Within mBJ, Tl2NiCl5 (I4mm) is found to have an effective mass of electrons of 2.48 m_0.

Cs3BiAs6Se12 (P-3) was studied in r2SCAN+rVV10, where its effective mass of electrons equals 0.39 m_0.

BaPdO3 (P63/mmc) was studied in N12, where its effective mass of electrons equals 1.09 m_0.

Within r2SCAN+rVV10, tellurium dioxide (C2/c) (applied [100]–[010] shear of +3%) is found to have an effective mass of electrons of 0.48 m_0.

NaCaIrH6 (P4/nmm) (+0.8% biaxial strain in the (001) plane) was studied in mBJ, where its effective mass of electrons equals 0.70 m_0.

C4H20B4F2N2O6 (P-1) (pressure: 3 GPa) was studied in r2SCAN+D3(BJ), where its effective mass of electrons equals 2.55 m_0.

Within r2SCAN+D3(BJ), C24H28N2O4 (C2/c) (pressure: 2 GPa) is found to have an effective mass of electrons of 1.42 m_0.

Mg2GaBiO6 (R3) was studied in GGA-PBEsol, where its effective mass of electrons equals 0.33 m_0.

Within GGA-PBEsol, ZnSc4As4S (R3m) is found to have an effective mass of electrons of 3.32 m_0.

Within SCAN, MgLa2SiO6 (R-3) (-3.6% (0001) biaxial strain) is found to have an effective mass of electrons of 0.59 m_0.

RbTiPO5 (Pna21) (at 10 GPa) was studied in GGA-PBEsol (remark: doubtful), where its effective mass of electrons equals 2.09 m_0.

Within rVV10, C2H8FN4O4P (Cc) (uniaxially strained by -2.4% along [001]) (remark: doubtful) is found to have an effective mass of electrons of 3.30 m_0.

Ca2Al2Te5 (P-3m1) was studied in rev-vdW-DF2, where its effective mass of electrons equals 0.14 m_0.

lithium metaarsenite (P4/nmm) was studied in TPSS, where its effective mass of electrons equals 0.27 m_0.

Within r2SCAN+rVV10, InSnCrCl6 (P3) (+3% shear strain between [1-100] and [11-20]) (remark: doubtful) is found to have an effective mass of electrons of 1.67 m_0.

Within r²SCAN, Ba2SrSb2 (P-3m1) is found to have an effective mass of electrons of 0.40 m_0.

ScAgTiSe4 (Imma) was studied in HSE, where its effective mass of electrons equals 0.33 m_0.

Sc2Ni2O7 (Fd-3m) was studied in r²SCAN, where its effective mass of electrons equals 0.83 m_0.

Within GGA-PBEsol, Na2ScInCl6 (R3) (remark: doubtful) is found to have an effective mass of electrons of 4.98 m_0.

Within r²SCAN, LiUO3 (R-3c) is found to have an effective mass of electrons of 1.62 m_0.

Within MGGAC, WMo3Se8 (P-6m2) (-3% (0001) biaxial strain) is found to have an effective mass of electrons of 0.50 m_0.

Within GLLB-SC, Zn6S2Te3Se (P1) is found to have an effective mass of electrons of 0.13 m_0.

tristrontium tungstate (C2/m) was studied in HSE, where its effective mass of electrons equals 0.92 m_0.

vanadyl arsenate (P4/nmm) (lattice parameters set to VPO5 values) was studied in r2SCAN+D3(BJ) (remark: doubtful: two programs disagree under rev-vdW-DF2), where its effective mass of electrons equals 2.96 m_0.

Within GGA-PBEsol, Na3CrH6 (C2/m) (under biaxial strain of -1.5% in the (001) plane, other dimensions fixed) is found to have an effective mass of electrons of 0.86 m_0.

Within TASK, RbNiO6I (P312) (remark: doubtful) is found to have an effective mass of electrons of 3.12 m_0.

SrCu2GeO4 (P3221) was studied in MS0, where its effective mass of electrons equals 0.56 m_0.

Within GGA-PBEsol, LaTiNO2 (Pmma) is found to have an effective mass of electrons of 0.53 m_0.

Cd3Zn2Se2Te3 (R3m) (applied [1-100]–[0001] shear of +6.75%) was studied in WC, where its effective mass of electrons equals 0.06 m_0.

Cs2NiBrCl5 (I4mm) (+2.4% (001) biaxial strain) was studied in HSE, where its effective mass of electrons equals 1.18 m_0.

Within rMGGAC, Ga2Al4P3Sb3 (P-4m2) (-2.4% (001) biaxial strain) is found to have an effective mass of electrons of 0.29 m_0.

Within GGA-PBEsol, pyrite platinum pernitride (uniaxially strained by +0.5% along [001]) (remark: doubtful) is found to have an effective mass of electrons of 0.69 m_0.